PET-MAD-S 1.6 (machine-learned potential) gives BeKP in P-6m2, hexagonal a lowest optical phonon frequency at Γ (imaginary shown as negative) of 135.3 cm^-1.

PBEsol gives aluminium tantalate in Cmmm, orthorhombic a lowest optical phonon frequency at Γ (imaginary shown as negative) of 108.0 cm^-1.

PET-OMat-S+D3(BJ) (machine-learned potential) predicts that Na2PtI6 in R-3 (+3% uniaxial strain along [11-20]) has a lowest optical phonon frequency at Γ (imaginary shown as negative) of 39.48 cm^-1.

r2SCAN gives Cr$_2$Ir in Cmcm, orthorhombic a lowest optical phonon frequency at Γ (imaginary shown as negative) of 101.4 cm^-1.